Computed values

With ωB97M-V//r2SCAN+rVV10, we obtain for the etch step Br2(g) → Br (on 1 S) + Br (on 2 Zn) (Br2 breaking its Br-Br bond) on bare ZnS(110) of the F4̄3m zinc-blende polymorph (simulation cell with a 1.22 nm² cross-section parallel to the surface) (remark: not checked against measurements; a lower path may exist) a ΔE‡ relative to the adsorbed state of 0.01 eV, a ΔE_TS (relative to the separated reactants) of -0.43 eV and a reverse activation barrier, E_a,rev of 0.04 eV.
Calculations on the etch step (*Ge)2(*GeH)GeH + H2O(g) + H2O(g) → (*Ge)2GeH(OH) + *GeH2 + H2O(g) (H2O breaking the Ge-Ge dimer bond, with a second H2O as the proton's relay) on Ge(100)-(2×1), with one H on each dimer atom (1.28 nm² cell) with rev-vdW-DF2//r2SCAN+rVV10 (remark: r2SCAN+rVV10 missed its lab check on barriers) yield an intrinsic activation barrier (referenced to the adsorbed reactants) of 1.07 eV and an effective barrier (largest energy rise from an earlier to a later state along the pathway, including desorption) of 1.07 eV.
Calculations on the reaction Si-Si + HBr → Si-Br + H-Si of one molecule with one Si-Si bond in amorphous SiO_x network with stoichiometry x = 1.75 (represented by Si₄₀O₇₀) (bond with the minimum transition-state energy among those sampled) with r2SCAN on r2SCAN+rVV10 geometries (remark: barely checked against measurements; the glass is a bond-switching model; probably about 0.2 eV too low, to judge by coupled cluster on molecules) yield an E_TS − E(lowest state of the molecule beside the bond) of 1.20 eV.
Calculations on the reaction WF6 → WF5* + F* (dissociative adsorption) on pristine GaAs(110) surface (cell cross-section 1.35 nm² parallel to the surface) with RPBE//r2SCAN+rVV10 (remark: r2SCAN+rVV10 missed its lab check on barriers) yield a transition-state energy relative to the adsorbed state of 0.56 eV, an energy of the transition state above the separated reactants of 1.16 eV, a barrier for the reverse reaction of 0.55 eV and an overall energy barrier (largest rise from any state to a later one) of 1.16 eV.
Calculations on the reaction In(CH3)3(g) → In(CH3)2* + CH3* (dissociative adsorption) at the two atoms of one dimer (bare As and bare As) on clean InAs(001)-β2(2×4) (at a top dimer, A_cell = 2.96 nm²) with RPBE//r2SCAN+rVV10 (remark: r2SCAN+rVV10 missed its lab check on barriers; a barrierless path may exist) yield a transition-state energy relative to the adsorbed state of 1.08 eV, an energy of the transition state above the separated reactants of 1.21 eV, a barrier for the reverse reaction of 1.78 eV and an overall energy barrier (largest rise from any state to a later one) of 1.21 eV.
Calculations on the reaction N-Si(SiCl3)Cl2* + NH3 → N-Si(SiCl3)Cl(NH2)* + HCl (co-reactant's ligand exchange; following N-H* + Si2Cl6 → N-Si(SiCl3)Cl2* + HCl; the grafted Si is bonded to one NH of the surface; SiCl3 = trichlorosilyl) on β-Si₃N₄ (0001) surface with NH₂ and NH densities of 6.0 and 6.0 nm⁻², respectively (cell cross-section 1.50 nm² parallel to the surface) with ωB97M-V//r2SCAN+rVV10 with a CCSD(T) cluster correction (remark: r2SCAN+rVV10 missed its lab check on barriers; the saddle may be that of another motion) yield a forward barrier, highest climb from a minimum to a saddle point of 0.69 eV and an energy of the transition state above the separated reactants of 0.22 eV.
With rev-vdW-DF2//r2SCAN+rVV10, we obtain for the reaction N-H* + ZnEt2 → N-ZnEt* + C2H6 (first ligand exchange) on aminated monoclinic HfO2(001), with 3.8 bridging NH2 and 3.8 bridging OH per nm² (1.06 nm² cell) (remark: r2SCAN+rVV10 missed its lab check on barriers) a transition-state energy above the adsorbed reactants of 1.40 eV, a ΔE_TS (vs. separated reactants) of 0.58 eV, a reverse barrier from the adsorbed products of 1.54 eV and an effective barrier with desorption included (largest climb from any state to a later one along the reaction path) of 1.40 eV.
Calculations on the reaction Si-O + H2O → Si-OH + H-O of one molecule with one Si-O bond in a-TiSi₂O₆ (bond with the minimum transition-state energy among those sampled) with r2SCAN+rVV10 (remark: barely checked against measurements; a learned potential made the glass; probably about 0.2 eV too low, to judge by coupled cluster on molecules; the search is unsure in glasses with a metal; the attacked bond doesn't fully break; includes the molecule's move from another atom, where it may react more easily) yield an E_TS − E(lowest state of the molecule beside the bond) of 0.96 eV.
Calculations on the reaction O-Mo(NtBu)2(NMe2)* + H2O → O-Mo(NtBu)(NHtBu)(NMe2)(OH)* (addition across a double bond; following O-H* + Mo(NtBu)2(NMe2)2 → O-Mo(NtBu)2(NMe2)* + HNMe2; the grafted Mo is bonded to one O of the surface) on hydroxylated (101) surface of α-cristobalite SiO₂, 4.9 OH nm⁻², all single silanols (cell cross-section 1.63 nm² parallel to the surface) with r2SCAN+rVV10 (remark: not checked against measurements) yield a transition-state energy relative to the adsorbed state of 0.49 eV, an energy of the transition state above the separated reactants of -0.27 eV and a barrier for the reverse reaction of 0.34 eV.
Calculations on the reaction O-H* + TaCl5 → O-TaCl4* + HCl (first ligand exchange) on hydroxylated hexagonal-phase La₂O₃ (0001) (OH coverage = 10.0 nm⁻²) (cell cross-section 1.20 nm² parallel to the surface) with rev-vdW-DF2//r2SCAN+rVV10 (remark: r2SCAN+rVV10 missed its lab check on barriers; a higher saddle may lie on the way; other bonds change too; the saddle covers only a later part of the step; the saddle may be that of another motion) yield a transition-state energy relative to the adsorbed state of 1.36 eV and an overall reaction barrier, maximum energy rise from any state to a subsequent state, including product desorption of 1.60 eV.
Calculations on the ligand transfer F* + HCl → Cl* + HF, which hands Cl to a top Al atom (originally bonded to 5 F) on α-AlF3(01-12) at its fivefold site (1.92 nm² cell) with ωB97M-V//r2SCAN+rVV10 (remark: r2SCAN+rVV10 missed its lab check on barriers; no saddle was found; the ligand ends on another atom) yield a ΔE‡ relative to the adsorbed state of 1.27 eV.
Calculations on the reaction GaCl(g) + H* → GaHCl* (insertion in a surface bond) at a surface In atom on InN(0001) with adsorbed H (0.75 ML H coverage, 1.30 nm² surface cell) with r2SCAN+rVV10 (remark: not checked against measurements) yield a transition-state energy relative to the adsorbed state of 1.20 eV, an energy of the transition state above the separated reactants of -0.63 eV and a barrier for the reverse reaction of 1.42 eV.
Calculations on the reaction O-AlMeCl* + O3 → O-AlCl(OOOMe)* (oxidant's insertion; following O-H* + AlMe2Cl → O-AlMeCl* + CH4; the grafted Al is bonded to one O and two OH of the surface) on hydroxylated (0001) surface of α-Al₂O₃ with a bridging OH density of 15.3 nm⁻² (cell cross-section 1.37 nm² parallel to the surface) with rev-vdW-DF2//r2SCAN+rVV10 (remark: not checked against measurements; a barrierless path may exist; a higher saddle may lie on the way; its electronic state is in doubt; one determinant describes ozone poorly; the saddle covers only a later part of the step) yield a barrier height with respect to the start of the path of 0.00 eV.
With rev-vdW-DF2 on r2SCAN+rVV10 geometries, we obtain for the reaction In-O + H2S → In-SH + H-O of one molecule with one In-O bond in a-In₂O₃ (one representative bond of length 2.1 Å between the attacked In (bound to 5 O) and the departing O (bound to 4 In, at 99°, 106° and 126° to the bond)) (remark: barely checked against measurements; a learned potential made the glass; other bonds change too; probably about 0.2 eV too low, to judge by coupled cluster on molecules; the search is unsure in glasses with a metal) an E_TS − E(lowest state of the molecule beside the bond) of 0.17 eV.
With HSE06-D3(BJ)//r2SCAN+rVV10, we obtain for the etch step *Zr + *OH + HF(g) + NH3(g) → *Zr-F + H2O(g) + NH3(g) (HF turning OH into H2O, with NH3 as the proton's relay) on hydroxylated m-ZrO₂(001), bridging OH 7.5 nm⁻² (computational cell spanning 1.07 nm² in the surface plane) (remark: not checked against measurements; a higher saddle may lie on the way; a lower path may exist; the saddle covers only a later part of the step) an activation barrier with respect to the path's initial configuration of 0.41 eV and a ΔE_TS vs. isolated reactants of -1.38 eV.
Calculations on the reaction Si-O + H2S → Si-SH + H-O of one molecule with one Si-O bond in organosilicate glass (SiCOH) with CH2 as a quarter of its bridges (modelled as Si32C16O48H32) (at the bond with the lowest transition state found) with PBE0-D3(BJ) on r2SCAN+rVV10 geometries (remark: barely checked against measurements; the glass is a bond-switching model; probably about 0.2 eV too low, to judge by coupled cluster on molecules) yield an E_TS − E(lowest state of the molecule beside the bond) of 1.61 eV.
Calculations on the reaction N2H4 → NHNH2* + H* (dissociative adsorption) on pristine RuO₂(110) surface (cell cross-section 1.18 nm² parallel to the surface) with rev-vdW-DF2//r2SCAN+rVV10 (remark: r2SCAN+rVV10 missed its lab check on barriers; its electronic state is in doubt; r2SCAN+rVV10's magnetism here may be an artefact) yield a transition-state energy relative to the adsorbed state of 0.31 eV, an energy of the transition state above the separated reactants of -2.13 eV and a barrier for the reverse reaction of 0.16 eV.
Calculations on the etch step (*Si)(*SiH)SiF2 + HF(g) + HF(g) → (*Si)SiF3 + *SiH2 + HF(g) (HF breaking the Si-Si chain bond, with a second HF as the proton's relay; once the site has reacted with 1 HF) on Si(110), with one H on each top Si atom (1.25 nm² cell) with rev-vdW-DF2//r2SCAN+rVV10 (remark: r2SCAN+rVV10 missed its lab check on barriers; a lower path may exist; other bonds change too) yield an intrinsic activation barrier (referenced to the adsorbed reactants) of 1.47 eV, a ΔE_TS vs. isolated reactants of 0.82 eV and a reverse barrier from the adsorbed products of 1.69 eV.
With HSE06-D3(BJ)//r2SCAN+rVV10, we obtain for the reaction O-H* + Si2Cl6 → O-Si(SiCl3)Cl2* + HCl (first ligand exchange; SiCl3 = trichlorosilyl) on Si₀.₅Ge₀.₅(100) with OH on the Si end and H on the Ge end of every dimer, alternating sides along the dimer row (cell cross-section 1.22 nm² parallel to the surface) (remark: r2SCAN+rVV10 missed its lab check on barriers; one random arrangement of the alloy) a transition-state energy relative to the adsorbed state of 0.57 eV, an energy of the transition state above the separated reactants of -0.14 eV, a reverse barrier from the adsorbed products of 0.92 eV and an overall reaction barrier, maximum energy rise from any state to a subsequent state, including product desorption of 0.57 eV.
With rev-vdW-DF2//r2SCAN+rVV10, we obtain for the reaction O-Sn(tBu)(NMe2)2* + H2O → O-Sn(tBu)(NMe2)(OH)* + HNMe2 (co-reactant's ligand exchange; following O-H* + Sn(tBu)(NMe2)3 → O-Sn(tBu)(NMe2)2* + HNMe2; the grafted Sn is bonded to one O and one OH of the surface) on hydroxylated beta-Ga₂O₃ (010) surface with 5.8 terminal and 5.8 bridging OH groups per square nanometre (cell cross-section 1.37 nm² parallel to the surface) (remark: r2SCAN+rVV10 missed its lab check on barriers; a higher saddle may lie on the way; a lower path may exist; the barrier may be largely the molecule's release from another site) a transition-state energy relative to the adsorbed state of 0.87 eV, an energy of the transition state above the separated reactants of 0.19 eV and a reverse barrier from the adsorbed products of 0.33 eV.
With HSE06-D3(BJ)//r2SCAN+rVV10, we obtain for the etch step *Al + *OH + HCl(g) + H2O(g) → *Al-Cl + H2O(g) + H2O(g) (HCl turning OH into H2O, with H2O as the proton's relay) on (OH + H)/AlN(101̄0) (1 OH per top Al site, 1 H per top N site) (computational cell spanning 0.93 nm² in the surface plane) (remark: not checked against measurements; a higher saddle may lie on the way; the saddle covers only a later part of the step; the surface is metastable, as it has a lower form) an E_a from an intermediate of 0.63 eV, a ΔE_TS vs. isolated reactants of -0.73 eV and an effective barrier (largest energy rise from an earlier to a later state along the pathway, including desorption) of 1.10 eV.
With r2SCAN+rVV10, we obtain for the reaction N2H4 → NHNH2* + H* (dissociative adsorption) on W(110)-(2×1)-O surface (0.5 ML, threefold hollow sites) (cell cross-section 1.13 nm² parallel to the surface) (remark: this method missed its lab check on barriers) a transition-state energy relative to the adsorbed state of 0.66 eV, an energy of the transition state above the separated reactants of -1.02 eV and a barrier for the reverse reaction of 0.41 eV.
With HSE06-D3(BJ)//r2SCAN+rVV10 with a ωB97M-V cluster correction, we obtain for the reaction Ge2H6(g) → GeH3* + GeH3* (dissociative adsorption; GeH3 goes to the Ge atom and GeH3 to the Sn atom) at neighbouring atoms of two dimers in one row (bare Ge and bare Sn) on otherwise H-terminated Ge(001)-(2×1) (cell cross-section 2.56 nm² parallel to the surface) (remark: r2SCAN+rVV10 missed its lab check on barriers; a lower path may exist) a transition-state energy relative to the adsorbed state of 1.16 eV, an energy of the transition state above the separated reactants of 0.51 eV, a barrier for the reverse reaction of 2.79 eV and an overall energy barrier (largest rise from any state to a later one) of 1.16 eV.
With HSE06-D3(BJ)//r2SCAN+rVV10, we obtain for the etch step (*C)2(*CF)CF + F(g) → (*C)(*CF)CF2 + *C• (F• breaking the C-C back bond) on diamond(100)-(2×1) surface whose dimer atoms each carry one F (simulation cell with a 1.01 nm² cross-section parallel to the surface) (remark: this method missed its lab check on barriers; semilocal DFT tends to lower or remove radicals' barriers) a ΔE‡ relative to the adsorbed state of 3.26 eV, a ΔE_TS (relative to the separated reactants) of 3.23 eV and a reverse activation barrier, E_a,rev of 1.25 eV.
With RPBE//r2SCAN+rVV10, we obtain for the reaction C2H5* → H* + C2H4(g) (β-hydride elimination; the group's β H atom goes to a surface Sb atom that is three or more bonds from its site) at two bonded surface atoms (In-C2H5 and bare Sb) on otherwise clean InSb(110) surface (cell cross-section 1.80 nm² parallel to the surface) (remark: not checked against measurements) a forward barrier, highest climb from a minimum to a saddle point of 1.79 eV, a reverse barrier from the adsorbed products of 0.27 eV and an overall reaction barrier, maximum energy rise from any state to a subsequent state, including product desorption of 1.79 eV.
With r2SCAN+rVV10, we obtain for the reaction Si-O + HF → Si-F + H-O of one molecule with one Si-O bond in a-CaMgSi₂O₆ (attack on Si with 4 O ligands, at one bond of length 1.6 Å selected for a low TS, leaving O attached to 1 Si and 2 Ca at 94° and 134° relative to the bond) (remark: barely checked against measurements; a learned potential made the glass; other bonds change too; probably about 0.2 eV too low, to judge by coupled cluster on molecules; the search is unsure in glasses with a metal; includes the molecule's move from another atom, where it may react more easily; the attacked bond doesn't fully break) an E_TS − E(lowest state of the molecule beside the bond) of 0.59 eV.
Calculations on the reaction Si-Si + H2S → Si-SH + H-Si of one molecule with one Si-Si bond in hydrogenated amorphous silicon, with 10% H (modelled as H12Si108) (mean over 3 typical bonds) with PBE0-D3(BJ) on r2SCAN+rVV10 geometries (remark: barely checked against measurements; a learned potential made the glass; probably about 0.2 eV too low, to judge by coupled cluster on molecules; many such bonds gave no path; at some sites the attacked bond doesn't fully break; at some sites it includes the molecule's move from another atom, where it may react more easily) yield an E_TS − E(lowest state of the molecule beside the bond) of 1.07 eV.
With r2SCAN+rVV10, we obtain for the reaction Si-O + H2S → Si-SH + H-O of one molecule with one Si-O bond in a-Si₂N₂O (scission of a representative 1.64 Å bond, with 1 O and 3 N around the attacked silicon and 2 Si subtending 133° at the leaving oxygen) (remark: barely checked against measurements; a learned potential made the glass; other bonds change too; probably about 0.2 eV too low, to judge by coupled cluster on molecules; includes the molecule's move from another atom, where it may react more easily; the attacked bond doesn't fully break) an E_TS − E(lowest state of the molecule beside the bond) of 2.14 eV.
Calculations on the etch step CHF3(g) → CHF2 (on 3 W) + F (on 3 W) (CHF3 breaking its C-F bond) on WC(0001), W-terminated, no adsorbates (simulation cell with a 0.88 nm² cross-section parallel to the surface) with RPBE//r2SCAN+rVV10 (remark: not checked against measurements) yield a ΔE‡ relative to the adsorbed state of 1.33 eV, a ΔE_TS (relative to the separated reactants) of 1.56 eV, a reverse activation barrier, E_a,rev of 2.16 eV and an overall barrier (largest rise from any state to a later one) of 1.56 eV.
With ωB97M-V//r2SCAN+rVV10, we obtain for the ligand transfer Cl* + HCOOH → HCOO* + HCl, which hands HCOO to a top La atom (originally bonded to 8 Cl) on (101̄0) LaCl₃ surface (simulation cell with a 1.96 nm² cross-section parallel to the surface) (remark: r2SCAN+rVV10 missed its lab check on barriers) an E_a from an intermediate of 1.49 eV, a ΔE_TS (relative to the separated reactants) of 0.35 eV and a reverse barrier from the adsorbed products of 0.88 eV.
With r2SCAN+rVV10, we obtain for the reaction WCl5 → WCl4* + Cl* (dissociative adsorption) on clean Ti(0001) (cell cross-section 1.19 nm² parallel to the surface) (remark: this method missed its lab check on barriers; no saddle was found; r2SCAN+rVV10's magnetism here may be an artefact; the barrier from the intact adsorbed state is unknown) a barrier height with respect to the start of the path of 0.00 eV.
Calculations on the reaction C2H5* → H* + C2H4(g) (β-hydride elimination; the group's β H atom goes to the As atom that bore the alkyl) at the two atoms of one dimer (As-C2H5 and bare As) on otherwise clean AlAs(001)-c(4×4)β (the dimer is the middle one of its block, 1.28 nm² cell) with HSE06-D3(BJ)//r2SCAN+rVV10 (remark: not checked against measurements; other bonds change too; the surface rearranged as it relaxed) yield a barrier height with respect to the start of the path of 2.02 eV and a reverse barrier from the adsorbed products of 0.66 eV.